DFT results

transition-state theory on HSE06-D3(BJ)//r²SCAN+rVV10 predicts that the reaction SiH4(g) → SiH3* + H* (dissociative adsorption) at the two atoms of one dimer (bare Ge and bare Ge) on clean Si$_{0.75}$Ge$_{0.25}$(001)-(2×1), coherently strained to the Si lattice constant (−1.0%) (lateral cell area of 2.36 nm²) (remark: r2SCAN+rVV10 missed its lab check on barriers; one random arrangement of the alloy) has a log10 of the rate coefficient in s⁻¹ for crossing the barrier out of the adsorbed state at 800 °C of 9.2 and a log10 of the rate coefficient in s⁻¹ for crossing the barrier out of the adsorbed state at 1000 °C of 9.7. transition-state theory on r²SCAN+rVV10 gives the reaction Ge2H6(g) → Ge2H5* + H* (dissociative adsorption) at the two atoms of one dimer (bare Ge and bare Ge) on otherwise H-terminated Si(001)-(2×1) (lateral cell area of 2.36 nm²) (remark: this method missed its lab check on barriers) a log10 of the rate coefficient in s⁻¹ for crossing the barrier out of the adsorbed state at 800 °C of 10.1 and a log10 of the rate coefficient in s⁻¹ for crossing the barrier out of the adsorbed state at 1000 °C of 10.4. transition-state theory on ωB97M-V//r²SCAN+rVV10 gives the reaction Mo(CO)6 → Mo(CO)5* + CO (neutral ligand's displacement) on β-Si3N4(0001) with 6.0 NH2 and 6.0 NH per nm² (1.50 nm² cell) (remark: not checked against measurements) a log10 of the rate coefficient in s⁻¹ for crossing the barrier out of the adsorbed state at 300 °C of 0.7 and a log10 of the rate coefficient in s⁻¹ for crossing the barrier out of the adsorbed state at 400 °C of 2.4. transition-state theory on HSE06-D3(BJ)//r²SCAN+rVV10 with a CCSD(T) cluster correction predicts that the reaction Si3H8(g) → Si2H5* + SiH3* (dissociative adsorption) at the two atoms of one dimer (bare Si and bare Si) on otherwise H-terminated Si(001)-(2×1) (lateral cell area of 2.36 nm²) (remark: r2SCAN+rVV10 missed its lab check on barriers; a lower path may exist) has a log10 of the rate coefficient in s⁻¹ for crossing the barrier out of the adsorbed state at 800 °C of 9.6 and a log10 of the rate coefficient in s⁻¹ for crossing the barrier out of the adsorbed state at 1000 °C of 10.1. transition-state theory on rev-vdW-DF2//r²SCAN+rVV10 gives the reaction MoCl5 → MoCl4* + Cl* (dissociative adsorption) on Cu(111) clean surface (lateral cell area of 0.88 nm²) (remark: r2SCAN+rVV10 missed its lab check on barriers) a log10 of the rate coefficient in s⁻¹ for crossing the barrier out of the adsorbed state at 100 °C of 9.6, a log10 of the rate coefficient in s⁻¹ for crossing the barrier out of the adsorbed state at 200 °C of 10.2, a log10 of the rate coefficient in s⁻¹ for crossing the barrier out of the adsorbed state at 300 °C of 10.7 and a log10 of the rate coefficient in s⁻¹ for crossing the barrier out of the adsorbed state at 400 °C of 11.0. transition-state theory on r²SCAN+rVV10 predicts that the reaction O-H* + AlMe3 → O-AlMe2* + CH4 (first ligand exchange) on hydroxylated monoclinic HfO$_{2}$($\bar{1}$11) with 2.3 terminal and 2.3 bridging OH/nm² (lateral cell area of 1.31 nm²) (remark: this method missed its lab check on barriers) has a log10 of the rate coefficient in s⁻¹ for crossing the barrier out of the adsorbed state at 100 °C of 6.9, a log10 of the rate coefficient in s⁻¹ for crossing the barrier out of the adsorbed state at 200 °C of 8.3, a log10 of the rate coefficient in s⁻¹ for crossing the barrier out of the adsorbed state at 300 °C of 9.2 and a log10 of the rate coefficient in s⁻¹ for crossing the barrier out of the adsorbed state at 400 °C of 9.8. transition-state theory on rev-vdW-DF2//r²SCAN+rVV10 predicts that the reaction PH2* → PH* + H* (decomposition of an adsorbed fragment; the group's H moves to a surface Si atom that is two bonds from its site, and its P atom bonds to a surface Si atom that is bonded to its site) at the two atoms of one dimer (Si-PH2 and Si-H) on otherwise clean Si(001)-2×1, with one P atom in the nearest like top site that isn't bonded to the site (2.36 nm² cell) (remark: r2SCAN+rVV10 missed its lab check on barriers; a bare dimer is flat rather than buckled in some state; a structure isn't fully relaxed; its electronic state is in doubt) has a common logarithm of the reaction rate constant over the barrier (s⁻¹) at T = 400 °C of 5.8, a common logarithm of the reaction rate constant over the barrier (s⁻¹) at T = 600 °C of 7.3, a common logarithm of the reaction rate constant over the barrier (s⁻¹) at T = 800 °C of 8.2 and a common logarithm of the reaction rate constant over the barrier (s⁻¹) at T = 1000 °C of 8.9. transition-state theory on r²SCAN+rVV10 gives the etch step *Pt + *Br → PtBr(g) (the Pt is an adatom, and takes Br from the terrace) on Pt(111) with 0.9 Br per nm² on its terrace (1.07 nm² cell) (remark: not checked against measurements; another form of the site takes a further ligand with no barrier; its electronic state is in doubt; the products lie above the transition state; the saddle may be that of another motion) a log10(k [s⁻¹]) of the activated step at 25 °C of 7.9, a log10(k [s⁻¹]) of the activated step at 250 °C of 10.0 and a log10(k [s⁻¹]) of the activated step at 600 °C of 11.1. transition-state theory on HSE06-D3(BJ)//r²SCAN+rVV10 gives the reaction H* + H* → H2(g) (recombinative desorption) at neighbouring atoms of two dimers in one row (Ge-H and Ge-H) on H-terminated Ge(001)-(2×1) under −3.0% in-plane strain (lateral cell area of 2.41 nm²) (remark: r2SCAN+rVV10 missed its lab check on barriers) a common logarithm of the reaction rate constant over the barrier (s⁻¹) at T = 300 °C of -0.3, a common logarithm of the reaction rate constant over the barrier (s⁻¹) at T = 400 °C of 1.9 and a common logarithm of the reaction rate constant over the barrier (s⁻¹) at T = 500 °C of 3.6. transition-state theory on rev-vdW-DF2//r²SCAN+rVV10 predicts that the reaction In (adatom) + Ga (top layer) → In (top layer) + Ga (adatom) (an adatom's exchange into the top layer) on clean GaN(11-20) (1.14 nm² cell) (remark: not checked against measurements; its electronic state is in doubt) has a common logarithm of the reaction rate constant over the barrier (s⁻¹) at T = 700 °C of 2.1, a common logarithm of the reaction rate constant over the barrier (s⁻¹) at T = 900 °C of 4.0 and a common logarithm of the reaction rate constant over the barrier (s⁻¹) at T = 1100 °C of 5.3. transition-state theory on RPBE//r²SCAN+rVV10 predicts that the reaction O-Mo(NtBu)2(NMe2)* + H2O → O-Mo(NtBu)2(OH)* + HNMe2 (co-reactant's ligand exchange; following O-H* + Mo(NtBu)2(NMe2)2 → O-Mo(NtBu)2(NMe2)* + HNMe2; the grafted Mo is bonded to one O of the surface) on OH-terminated α-cristobalite SiO$_{2}$(101), 4.9 single SiOH/nm² (lateral cell area of 1.63 nm²) (remark: r2SCAN+rVV10 missed its lab check on barriers; the products lie above the transition state) has a log10 of the rate coefficient in s⁻¹ for crossing the barrier out of the adsorbed state at 300 °C of 5.6 and a log10 of the rate coefficient in s⁻¹ for crossing the barrier out of the adsorbed state at 400 °C of 6.5. transition-state theory on rev-vdW-DF2//r²SCAN+rVV10 predicts that the reaction O-H* + TiCl4 → O-TiCl3* + HCl (first ligand exchange) on hydroxyl-terminated α-Al$_{2}$O$_{3}$(0001), 15.3 bridging OH per nm² (lateral cell area of 1.37 nm²) (remark: r2SCAN+rVV10 missed its lab check on barriers; the products lie above the transition state) has a log k (base 10, s⁻¹) relative to an intermediate as the starting state, T = 100 °C of 6.4, a log k (base 10, s⁻¹) relative to an intermediate as the starting state, T = 200 °C of 7.9, a log k (base 10, s⁻¹) relative to an intermediate as the starting state, T = 300 °C of 8.8 and a log k (base 10, s⁻¹) relative to an intermediate as the starting state, T = 400 °C of 9.5. transition-state theory on r²SCAN+rVV10 predicts that the reaction SiH3* → SiH2* + H* (decomposition of an adsorbed fragment; the group's H moves to a surface Si atom that is three or more bonds from its site, and its Si atom bonds to a surface Si atom that is two bonds from its site) at the two atoms of one dimer (Si-SiH3 and Si-H) on otherwise clean silicon (001) surface with 2×1 periodicity and a single carbon atom immediately below the reaction site (lateral cell area of 2.36 nm²) (remark: this method missed its lab check on barriers; a state with two lone dangling bonds may have a lower, spin-polarized form; the path was followed in a higher electronic state) has a common logarithm of the reaction rate constant over the barrier (s⁻¹) at T = 400 °C of 5.2, a common logarithm of the reaction rate constant over the barrier (s⁻¹) at T = 600 °C of 6.7, a common logarithm of the reaction rate constant over the barrier (s⁻¹) at T = 800 °C of 7.7 and a common logarithm of the reaction rate constant over the barrier (s⁻¹) at T = 1000 °C of 8.4. transition-state theory on RPBE//r²SCAN+rVV10 gives the ligand transfer O* + MoF6 → O-MoF5* + F*, which hands F to a top Ga atom (originally bonded to 3 O) on adsorbate-free β-Ga$_{2}$O$_{3}$(010) (A = 1.37 nm² per surface cell) (remark: not checked against measurements; a surface atom is also pulled from its site; the surface is metastable, as it has a lower form) a log10 of the unimolecular rate constant in s⁻¹ at 150 °C, adsorbed state to transition state of 3.2, a log10 of the unimolecular rate constant in s⁻¹ at 250 °C, adsorbed state to transition state of 5.0 and a log10 of the unimolecular rate constant in s⁻¹ at 350 °C, adsorbed state to transition state of 6.2. transition-state theory on rev-vdW-DF2//r²SCAN+rVV10 gives the reaction SiH4(g) → SiH3* + H* (dissociative adsorption) at the two atoms of one dimer (bare Si and bare Si) on clean Si(001)-2×1, with one Sn atom just under the site (2.36 nm² cell) (remark: r2SCAN+rVV10 missed its lab check on barriers) a log10 of the rate coefficient in s⁻¹ for crossing the barrier out of the adsorbed state at 800 °C of 10.7. transition-state theory on HSE06-D3(BJ)//r²SCAN+rVV10 predicts that the reaction Sn (second layer) + Ge (top layer) → Sn (top layer) + Ge (second layer) (direct exchange between the top two layers; the two bonded atoms swap places directly, with no adatom or vacancy to help) on clean Ge(001)-2×1 (2.56 nm² cell) (remark: not checked against measurements; a bare dimer is flat rather than buckled in some state; a structure isn't fully relaxed; its electronic state is in doubt) has a common logarithm of the reaction rate constant over the barrier (s⁻¹) at T = 300 °C of 0.0, a common logarithm of the reaction rate constant over the barrier (s⁻¹) at T = 400 °C of 2.0 and a common logarithm of the reaction rate constant over the barrier (s⁻¹) at T = 500 °C of 3.5. transition-state theory on rev-vdW-DF2//r²SCAN+rVV10 gives the reaction Mg(C5H5)2(g) + H* → MgC5H5* + C5H6(g) (exchange with a surface group; the molecule's C atom bonds to the surface group's H atom, and the rest of the molecule stays on the surface) at a surface N adatom on H-terminated AlN(0001)-(2×2) with N adatoms (lateral cell area of 1.00 nm²) (remark: not checked against measurements; a higher saddle may lie on the way; the products lie above the transition state; the saddle covers only a later part of the step) a decadic logarithm of the kinetic constant in 1/s from the starting configuration of the reaction path at 1100 °C of 9.0, a decadic logarithm of the kinetic constant in 1/s from the starting configuration of the reaction path at 1350 °C of 9.6 and a decadic logarithm of the kinetic constant in 1/s from the starting configuration of the reaction path at 1600 °C of 10.0. transition-state theory on r²SCAN+rVV10 gives the reaction BH3 → BH2* + H* (dissociative adsorption) on TiN(100) surface without adsorbates (lateral cell area of 1.16 nm²) (remark: this method missed its lab check on barriers) a log10 of the rate coefficient in s⁻¹ for crossing the barrier out of the adsorbed state at 100 °C of -5.6, a log10 of the rate coefficient in s⁻¹ for crossing the barrier out of the adsorbed state at 200 °C of -1.4, a log10 of the rate coefficient in s⁻¹ for crossing the barrier out of the adsorbed state at 300 °C of 1.3 and a log10 of the rate coefficient in s⁻¹ for crossing the barrier out of the adsorbed state at 400 °C of 3.2. transition-state theory on RPBE//r²SCAN+rVV10 gives the reaction O-Zr(NMe2)3* + O3 → O-Zr(NMe2)2(NMeCH2-OOOH)* (oxidant's insertion; following O-H* + Zr(NMe2)4 → O-Zr(NMe2)3* + HNMe2; the grafted Zr is bonded to two O of the surface) on hydroxylated monoclinic ZrO2(-111), with 4.5 bridging OH per nm² (1.33 nm² cell) (remark: not checked against measurements; a higher saddle may lie on the way; a lower path may exist; an electron probably moves on adsorption; one determinant describes ozone poorly; the surface has already gained unpaired spins) a log10 of the rate coefficient in s⁻¹ for crossing the barrier out of the adsorbed state at 100 °C of 8.5, a log10 of the rate coefficient in s⁻¹ for crossing the barrier out of the adsorbed state at 200 °C of 9.6, a log10 of the rate coefficient in s⁻¹ for crossing the barrier out of the adsorbed state at 300 °C of 10.4 and a log10 of the rate coefficient in s⁻¹ for crossing the barrier out of the adsorbed state at 400 °C of 10.9. transition-state theory on r²SCAN+rVV10 gives the reaction HfCl3* → HfCl2* + Cl* (further dissociation; following HfCl4 → HfCl3* + Cl*; the grafted Hf is bonded to three O of the surface) on adsorbate-free amorphous InGaZnO$_{4}$ (lateral cell size 1.16 nm²) (remark: not checked against measurements; one patch of a glass that a learned potential made; other bonds change too) a decadic logarithm of the unimolecular rate constant in s⁻¹ for barrier crossing at 100 °C of 7.8, a decadic logarithm of the unimolecular rate constant in s⁻¹ for barrier crossing at 200 °C of 8.7, a decadic logarithm of the unimolecular rate constant in s⁻¹ for barrier crossing at 300 °C of 9.2 and a decadic logarithm of the unimolecular rate constant in s⁻¹ for barrier crossing at 400 °C of 9.6. transition-state theory on RPBE//r²SCAN+rVV10 gives the reaction Sb (adatom) + Ge (top layer) → Sb (top layer) + Ge (adatom) (an adatom's exchange into the top layer) on clean Ge(001)-2×1 (2.56 nm² cell) (remark: not checked against measurements) a common logarithm of the reaction rate constant over the barrier (s⁻¹) at T = 300 °C of 6.6, a common logarithm of the reaction rate constant over the barrier (s⁻¹) at T = 400 °C of 7.5 and a common logarithm of the reaction rate constant over the barrier (s⁻¹) at T = 500 °C of 8.2. transition-state theory on RPBE//r²SCAN+rVV10 predicts that the etch step *ReCl4 + *Cl → ReCl5(g) (the Re is an adatom, and takes Cl from the terrace) on Re(0001) at a terrace loading of 3.8 Cl/nm² (A = 1.05 nm² per surface cell) (remark: not checked against measurements; a higher saddle may lie on the way; the products lie above the transition state) has a log10(k [s⁻¹]) of the activated step at 25 °C of 6.4, a log10(k [s⁻¹]) of the activated step at 250 °C of 9.1 and a log10(k [s⁻¹]) of the activated step at 600 °C of 10.4. transition-state theory on r²SCAN+rVV10 gives the ligand transfer F* + AlCl(CH3)2 → Cl* + AlF(CH3)2, which hands Cl to a top Hf atom (originally bonded to 6 F) on HfF$_{4}$(100) facet (A = 1.52 nm² per surface cell) (remark: this method missed its lab check on barriers; a higher saddle may lie on the way; a lower path may exist; the products lie above the transition state) a log10 of the unimolecular rate constant in s⁻¹ at 150 °C, adsorbed state to transition state of 9.0, a log10 of the unimolecular rate constant in s⁻¹ at 250 °C, adsorbed state to transition state of 9.7 and a log10 of the unimolecular rate constant in s⁻¹ at 350 °C, adsorbed state to transition state of 10.2. transition-state theory on RPBE//r²SCAN+rVV10 gives the reaction H* + H* → H2(g) (recombinative desorption) at neighbouring atoms of two dimers in one row (Si-H and Si-H) on H-covered Si(001)-2×1, with one As atom in the nearest like top site that isn't bonded to the site (no H on As, 2.36 nm² cell) (remark: r2SCAN+rVV10 missed its lab check on barriers) a common logarithm of the reaction rate constant over the barrier (s⁻¹) at T = 400 °C of -1.6, a common logarithm of the reaction rate constant over the barrier (s⁻¹) at T = 600 °C of 2.0, a common logarithm of the reaction rate constant over the barrier (s⁻¹) at T = 800 °C of 4.3 and a common logarithm of the reaction rate constant over the barrier (s⁻¹) at T = 1000 °C of 5.8.